DFT results

Formula, Symmetry, System, Method, Remark, Result, lab value
Al3As2Sb, #119, -, MACE-MPA-0 (machine-learned potential), -, C44 41.82 GPa; Poisson's ratio (Voigt–Reuss–Hill average) 0.309; empirically estimated Vickers hardness 4.456 GPa; longitudinal acoustic velocity (polycrystalline average) 5.255 km/s; polycrystalline transverse sound velocity 2.764 km/s; ΘD (elastic) 313.6 K, -
Ba2FeTaO6, P4/mmm, -, PET-OMat-S (machine-learned potential), -, C44 96.47 GPa; Poisson's ratio (Voigt–Reuss–Hill average) 0.235; longitudinal acoustic velocity (polycrystalline average) 6.030 km/s; polycrystalline transverse sound velocity 3.549 km/s; ΘD (elastic) 487.3 K, -
Ga5PAs4, R3m, -, GFN1-xTB (tight binding), -, C44 28.05 GPa; Poisson's ratio (Voigt–Reuss–Hill average) 0.273; empirically estimated Vickers hardness 4.759 GPa; longitudinal acoustic velocity (polycrystalline average) 4.605 km/s; polycrystalline transverse sound velocity 2.572 km/s; ΘD (elastic) 296.9 K, -
wurtzite InSb, P63mc, -, PET-OMAD-S (machine-learned potential), -, C44 17.17 GPa; Poisson's ratio (Voigt–Reuss–Hill average) 0.314; empirically estimated Vickers hardness 2.899 GPa; longitudinal acoustic velocity (polycrystalline average) 3.533 km/s; polycrystalline transverse sound velocity 1.839 km/s; ΘD (elastic) 188.0 K, "InSb (F-43m): longitudinal speed of sound = 3.59 km/s (293 K), transverse speed of sound = 1.91 km/s (293 K), Debye temperature = 207 K; InSb (sphalerite, F-43m): Poisson's ratio = 0.27; InSb (zincblende, F-43m): Knoop hardness = 223 kgf/mm² (300 K)"
SnMg2GeO6, #146, -, rigid-ion Morse (force field), -, C44 107.8 GPa, -
Hg3SSe2, #119, -, SevenNet-0 (machine-learned potential), -, C44 13.46 GPa; Poisson's ratio (Voigt–Reuss–Hill average) 0.394; longitudinal acoustic velocity (polycrystalline average) 2.768 km/s; polycrystalline transverse sound velocity 1.158 km/s; ΘD (elastic) 126.2 K, -
ReAl, P4/mmm, on the lattice of MnAl, DFT-PBEsol, -, C44 202.8 GPa, -
In2ScLaO6, #164, -, MACE-MPA-0+D3(BJ) (machine-learned potential), -, C44 61.32 GPa; Poisson's ratio (Voigt–Reuss–Hill average) 0.351; longitudinal acoustic velocity (polycrystalline average) 5.984 km/s; polycrystalline transverse sound velocity 2.868 km/s; ΘD (elastic) 394.2 K, -
Ni3Pt4Co, #99, -, PET-OMat-S (machine-learned potential), -, C44 101.7 GPa; Poisson's ratio (Voigt–Reuss–Hill average) 0.328; longitudinal acoustic velocity (polycrystalline average) 4.427 km/s; polycrystalline transverse sound velocity 2.241 km/s; ΘD (elastic) 315.0 K, -
In6PAs5, #156, -, DFT (LDA), -, C44 24.67 GPa; Poisson's ratio (Voigt–Reuss–Hill average) 0.301; empirically estimated Vickers hardness 4.237 GPa; longitudinal acoustic velocity (polycrystalline average) 4.207 km/s; polycrystalline transverse sound velocity 2.244 km/s; ΘD (elastic) 248.2 K, -
Nb5P6, #193, -, PET-OMat-S (machine-learned potential), -, C44 77.02 GPa, -
RuNi2Co3, P3m1, -, MACE-MPA-0 (machine-learned potential), -, C44 79.97 GPa; Poisson's ratio (Voigt–Reuss–Hill average) 0.292; longitudinal acoustic velocity (polycrystalline average) 5.960 km/s; polycrystalline transverse sound velocity 3.229 km/s; ΘD (elastic) 474.9 K, -
Co6LiB4, #187, -, MACE-MPA-0 (machine-learned potential), -, C44 121.1 GPa; Poisson's ratio (Voigt–Reuss–Hill average) 0.299; longitudinal acoustic velocity (polycrystalline average) 7.115 km/s; polycrystalline transverse sound velocity 3.808 km/s; ΘD (elastic) 612.7 K, -
HfAl2SrO6, #123, -, MACE-MPA-0 (machine-learned potential), -, C44 110.7 GPa, -
BiGaNi3, #187, -, MACE-MPA-0 (machine-learned potential), -, C44 18.94 GPa; Poisson's ratio (Voigt–Reuss–Hill average) 0.373; longitudinal acoustic velocity (polycrystalline average) 4.005 km/s; polycrystalline transverse sound velocity 1.800 km/s; ΘD (elastic) 240.9 K, -
NiMn2, #139, -, PET-OMat-S (machine-learned potential), not the ground state, C44 88.80 GPa; Poisson's ratio (Voigt–Reuss–Hill average) 0.281; longitudinal acoustic velocity (polycrystalline average) 4.790 km/s; polycrystalline transverse sound velocity 2.644 km/s; ΘD (elastic) 390.6 K, -
manganese metal, #225, -, DFT-r2SCAN, -, C44 195.1 GPa; Poisson's ratio (Voigt–Reuss–Hill average) 0.307; longitudinal acoustic velocity (polycrystalline average) 7.505 km/s; polycrystalline transverse sound velocity 3.963 km/s; ΘD (elastic) 603.3 K, "Mn (A12, I-43m): transverse speed of sound = 3280 m/s; Mn (I-43m): Poisson's ratio = 0.24 (polycrystal, derived from measured elastic moduli); Mn (phase not stated): Debye temperature = 410 K (low temperature limit); Mn (α, I-43m): longitudinal speed of sound = 5560 m/s (293 K)"
Ga2CoRe3V2, #160, -, MACE-MPA-0 (machine-learned potential), -, C44 82.12 GPa; Poisson's ratio (Voigt–Reuss–Hill average) 0.340; longitudinal acoustic velocity (polycrystalline average) 5.473 km/s; polycrystalline transverse sound velocity 2.696 km/s; ΘD (elastic) 376.4 K, -
Ga3PAsSb, #156, using the In3PAsSb cell parameters, PET-MAD-S 1.6 (machine-learned potential), -, C44 28.08 GPa, -
gold, #225, -, DFT-r2SCAN, -, C44 26.07 GPa; Poisson's ratio (Voigt–Reuss–Hill average) 0.443; longitudinal acoustic velocity (polycrystalline average) 3.104 km/s; polycrystalline transverse sound velocity 0.993 km/s; ΘD (elastic) 129.5 K, "C44 = 42 GPa (fcc), Poisson's ratio = 0.4269 (298 K, quasi-isotropic), longitudinal speed of sound = 3240 m/s (293 K, hard-drawn), transverse speed of sound = 1200 m/s (293 K, hard drawn), Debye temperature = 175 K (from electrical resistivity)"
Zn5Se2Te3, #160, -, PET-OMAD-S (machine-learned potential), -, C44 20.84 GPa; Poisson's ratio (Voigt–Reuss–Hill average) 0.302; longitudinal acoustic velocity (polycrystalline average) 3.915 km/s; polycrystalline transverse sound velocity 2.084 km/s; ΘD (elastic) 234.8 K, -
ZnMgS2, #123, using the MgZnSe2 cell parameters, DFT-PBE, -, C44 43.38 GPa; Poisson's ratio (Voigt–Reuss–Hill average) 0.237; longitudinal acoustic velocity (polycrystalline average) 4.687 km/s; polycrystalline transverse sound velocity 2.753 km/s; ΘD (elastic) 333.8 K, -
Sn2GeSeTe2, #164, -, DFT-PBE, doubtful, C44 47.77 GPa; Poisson's ratio (Voigt–Reuss–Hill average) 0.217; longitudinal acoustic velocity (polycrystalline average) 3.809 km/s; polycrystalline transverse sound velocity 2.290 km/s; ΘD (elastic) 245.3 K, -
W4TaC5, #187, -, MACE-MPA-0 (machine-learned potential), -, C44 181.3 GPa, -
Ni6FeMn, #123, -, MEAM (force field), -, C44 100.8 GPa; Poisson's ratio (Voigt–Reuss–Hill average) 0.305; longitudinal acoustic velocity (polycrystalline average) 5.830 km/s; polycrystalline transverse sound velocity 3.088 km/s; ΘD (elastic) 458.3 K, -
Zn4GeSiO8, #82, -, rigid-ion Morse (force field), -, C44 69.06 GPa; Poisson's ratio (Voigt–Reuss–Hill average) 0.363; longitudinal acoustic velocity (polycrystalline average) 6.217 km/s; polycrystalline transverse sound velocity 2.883 km/s; ΘD (elastic) 425.9 K, -
In7PAs6, #146, -, GFN1-xTB (tight binding), -, C44 11.96 GPa; Poisson's ratio (Voigt–Reuss–Hill average) 0.385; empirically estimated Vickers hardness 2.051 GPa; longitudinal acoustic velocity (polycrystalline average) 3.646 km/s; polycrystalline transverse sound velocity 1.576 km/s; ΘD (elastic) 174.9 K, -
WAs, I41md, -, PET-OMAD-S (machine-learned potential), -, C44 74.39 GPa, -
CdBi2S4, #122, -, PET-OMAD-S (machine-learned potential), -, C44 18.16 GPa; Poisson's ratio (Voigt–Reuss–Hill average) 0.324; longitudinal acoustic velocity (polycrystalline average) 3.543 km/s; polycrystalline transverse sound velocity 1.810 km/s; ΘD (elastic) 204.5 K, -
Ta2Li16As8O, #148, -, MACE-MPA-0 (machine-learned potential), -, C44 22.47 GPa; Poisson's ratio (Voigt–Reuss–Hill average) 0.248; longitudinal acoustic velocity (polycrystalline average) 4.280 km/s; polycrystalline transverse sound velocity 2.478 km/s; ΘD (elastic) 315.4 K, -
fcc aluminum, -, -, TPSS, -, C44 39.16 GPa; Poisson's ratio (Voigt–Reuss–Hill average) 0.324; longitudinal acoustic velocity (polycrystalline average) 6.920 km/s; polycrystalline transverse sound velocity 3.529 km/s; ΘD (elastic) 466.0 K, "C44 = 29 GPa (fcc, single crystal), Poisson's ratio = 0.33 (fcc), longitudinal speed of sound = 6400 m/s (298 K), transverse speed of sound = 3.04 km/s (298 K), Debye temperature = 428 K (low-temperature value)"
SbTe, #164, -, PBE+D3(BJ), -, C44 46.39 GPa, -